Calculated properties

crystal & symmetry & case & theory & remark & result & experiment \\
\hline
Li2AuAgSn2 & P-6m2 & -2% biaxial strain in the (0001) plane & LDA & - & density of states within about 0.2 eV of the Fermi level 0.258 states/eV per atom; energy relative to the unstrained cell 11.00 meV/atom; mean in-plane stress, positive in tension -4.956 GPa & - \\
ordered BaS0.5Te0.5 & No. 166 & +1.5% biaxial strain parallel to (0001), zero out-of-plane strain & HSE06@PBE & - & calculated smallest direct gap 2.772 eV & - \\
Ge3N4 (germanium nitride) & No. 220 & - & PBE & doubtful: it includes the strain energy of another functional's geometry & energy relative to the P31c structure 63.65 meV/atom & - \\
Pt3Ag & Cmmm & - & PBE+SOC & - & density of states within about 0.2 eV of the Fermi level 0.880 states/eV per atom & - \\
Br6CsGeNa & No. 216 & - & r2SCAN & doubtful: it includes the strain energy of another functional's geometry & energy of formation -1.21 eV/atom & - \\
AlLa2O6Ru & No. 87 & +1.5% biaxial strain parallel to (001), zero out-of-plane strain & PBEsol & - & calculated band gap 0.00 eV & - \\
ordered Sn0.25Ge0.5Si0.25O2 & No. 12 & - & PBEsol & - & hole mass (harmonic mean over directions) 1.358 m_e; shear modulus (Hill average) 132.0 GPa; Young's modulus (Hill average) 332.3 GPa; Poisson's ratio (Hill average) 0.258; longitudinal speed of sound in a polycrystal 8.199 km/s & - \\
ordered Ba0.5Ca0.5SnO3 & No. 123 & - & MACE-MPA-0 (machine-learned potential) & - & lowest optical phonon at the zone centre (negative if imaginary) -126.6 cm⁻¹ & - \\
Sr2CaTi3O9 & Cmmm & +2% uniaxial strain along [010], other dimensions held & MACE-MPA-0 (machine-learned potential) & - & energy relative to the unstrained cell 4.593 meV/atom; uniaxial stress, positive in tension 5.965 GPa & - \\
MgCdS2 & P3m1 & -3% uniaxial strain along [11-20] & PBE0@PBE & - & calculated smallest direct gap 3.589 eV & - \\
AgCuNiSn & No. 25 & - & PET-OMat-S (machine-learned potential) & - & energy of formation 0.02 eV/atom & - \\
layered perovskite La2Na2O10Ti3 & - & at a pressure of 8 GPa & HSE06 & - & calculated band gap 3.56 eV & La2Na2O10Ti3 (I4/mmm) at ambient pressure: band gap 3.5 eV (powder) \\